Re on Zr's site in monoclinic ZrO2 (P21/c) (net spin 1 μB at charge -2 and 0 μB at charge -3) was studied in DFT-r2SCAN (remark: one charge is never the lowest (negative U); the spin is unsure; a lower electronic state was found; one vibration describes it poorly; such values missed their lab check), where its Huang Rhys factor (charge -2, from the geometry of charge -3) equals 33, its effective phonon energy (charge -2, along the -2/-3 configuration coordinate) equals 17 meV, its Huang Rhys factor (charge -3, from the geometry of charge -2) equals 38 and its effective phonon energy (charge -3, along the -2/-3 configuration coordinate) equals 22 meV.
Within rev-vdW-DF2, an ordered monolayer of the alcohol C18H38O (R-OH → RO* + ½ H2, R = octadecyl) on bare Cu(111) (remark: not checked against measurements; a small difference, which magnifies errors) is found to have a reaction energy per added molecule (on going from 3.64 to 4.55 per nm², negative if favourable) of -1.7 eV and a reaction energy per added molecule (on going from 4.55 to 5.21 per nm², negative if favourable) of -0.6 eV.